Simulation summary

amorphous In-Ga-Zn oxide (In:Ga:Zn = 1:4:1), Ga atom (bonded to 5 O at 1.82 to 2.09 Å), defect-free, quenched sample 4 by r²SCAN with semicore states (remark: such values missed their lab check; a learned potential made the glass) => C_Q(⁷¹Ga) 20.4 MHz
alpha-quartz germania (P3₁21, trigonal), Ge-site Al next to Ge-site Si, charge -1, atom: O with 1 Si at 1.59 Å and 1 Al at 1.74 Å, 1.6 Å from the defect by r²SCAN => ground-state Bader charge of O -1.62 e, O Bader charge variation ΔQ with respect to the perfect lattice -0.36 e
ZnI/Cu(111) by rev-vdW-DF2 (remark: an adsorbate has partly split; some starts fell apart, so it may be short-lived) => shortest interfacial I–Cu bond, adsorbate I to surface Cu 2.70 angstrom, d_Zn–I of the adsorbed species 3.11 angstrom
gas-phase dissociation CoCl2(thf)⁻ (in loosely held pieces) → CoCl2⁻ + THF, thf: tetrahydrofuran by ωB97M-V//ωB97X-D3(BJ) (remark: not checked against measurements) => energy of dissociation at 0 K 0.30 eV
carbon (C) (Fd3̄m, cubic), (311) surface plane, surface relaxed with 1×1 periodicity, 18.2 Å slab terminated at a 0.80 Å interplanar gap by r²SCAN => workfunction 5.80 eV; vs lab value: C (diamond, Fd-3m): work function 4.8 eV (p-type)
partially F-terminated AlN(0001) (three F to every four top Al atoms), surface Al atom (bonded to F and 3 N; 1.7 Å below the adsorbate-free surface's top heavy atom; one of 2 alike) beside intact adsorbed ZrCl4, adsorption density 1.00 nm⁻² by PBEsol ΔSCF on r²SCAN+rVV10 geometries (remark: its lab check passed, but had no case like this; the slab has an unscreened polarization field; the slab's own field lowers the top's lines by roughly 0.55 eV against the substrate's; its calibration, in a metal, may not carry over; a bond of the surface opens) => Al 2p3/2 binding energy (referenced to the vacuum level of the adsorbate-free surface, calibrated to one measured line) 79.55 eV
fourth transition state in the aqueous cleavage of the Si-Si bond of SiH2-Si on an edge of a ten-atom cage cut from silicon and capped with H, as on a (100) face (a cluster model of silicon) by NH2O⁻, 3 further explicit waters, etchant at 1 mol/L, associative path; at this point: H transfer by ωB97M-V/SMD//B3LYP-D4 => IAO charge on the central Si atom 0.88 e, intrinsic atomic orbital (IAO) charge of the departing silicon -0.20 e
an O vacancy with added 2 F near the interface of amorphous SiO2 on amorphous InGaZnO4 (model 2), 5.7 Å into the amorphous SiO2 from interface 2 by HSE06 (remark: one site in one model; a lower state of another sort isn't counted; not checked against measurements) => binding energy, positive = bound, referenced to 2 separate F interstitial atoms 5.4 Å into the amorphous SiO₂, at E_F = E_V(a-InGaZnO₄) 3.86 eV, binding energy (positive if bound) relative to 2 separate atoms of interstitial F 5.4 Å into the amorphous SiO₂, Fermi level at mid-gap of amorphous InGaZnO₄ 6.48 eV